First-principles data

DFT-HSE06 predicts that wurtzite AlAs in P6_3mc has a computed largest spacing between adjacent energy levels near the Fermi level of 2.567 eV and a computed E_gap (HOMO-LUMO) of 2.567 eV. Experiment gives AlAs (sphalerite, F-43m) a band gap of 2.23 eV (298 K).